Computed values

Calculations on the band of the Mo-Cl stretch of Cl bonded to Mo (one mode per cell) at the reacting site after the step O-H* + (O)2MoCl3* → (O)3MoCl2* + HCl (earlier: MoCl5 binds at O-H and loses Cl as HCl, then the grafted group loses Cl as HCl to another O-H) on amorphous SiO2 with 4.1 OH per nm² (1.5 nm² cell) with r2SCAN+rVV10 (remark: such values missed their lab check in r2SCAN+rVV10; one small patch, and a learned potential made the glass; the product may have lower forms; less sure, as it couples to atoms that were held) yield a vibrational frequency in the harmonic approximation of 427 1/cm and a harmonic wavenumber ν̃ of the deuterated analogue (D instead of H) of 436 1/cm.

Calculations on Si on Al's site in alpha-Al2O3 (space group R-3c) (net spin 1 μB at charge 0 and 0 μB at charge -1, in a metastable form at charge 0) with DD-r2SCAN (remark: it has rearranged away from the named sites; one charge is never the lowest (negative U); such values missed their lab check) yield a relaxation energy in charge state 0, from the equilibrium geometry of charge state -1 of 2.09 eV, a mean number of phonons emitted (Huang–Rhys factor) on relaxing in charge state 0 from the charge -1 geometry of 32, an effective phonon energy at charge 0, 0/-1 configuration coordinate of 60 meV, a relaxation energy in charge state -1, from the equilibrium geometry of charge state 0 of 2.20 eV, a mean number of phonons emitted (Huang–Rhys factor) on relaxing in charge state -1 from the charge 0 geometry of 29 and an effective phonon energy at charge -1, 0/-1 configuration coordinate of 70 meV.

Calculations on a Ga atom (bonded to 4 O; 3.74 Å from the defect) at an O vacancy holding two H (charge 0; as two H on metals; the missing O was bonded to 3 Ga; nearest metals Ga at 1.9 Å, Ga at 2.1 Å, Ga at 2.6 Å, Ga at 3.0 Å and Ga at 3.4 Å) in amorphous gallium-zinc oxide (5:1 Ga:Zn) with r²SCAN (remark: such values missed their lab check; a learned potential made the glass) yield a C_Q (e²qQ/h) of ⁷¹Ga of -22.9 MHz and a quadrupolar asymmetry of 0.67.

With r²SCAN, we obtain for an O vacancy near the interface of amorphous HfO2 on amorphous Al2O3 (1.9 Å into the amorphous Al2O3 from interface 1, at a site bonded to 3 Al, Fermi level at the VBM of amorphous HfO2, against O2 molecules) (remark: one site in one model; not checked against measurements) a formation energy for a defect charge of +1 of 3.44 eV and a formation energy for a defect charge of 0 of 6.24 eV.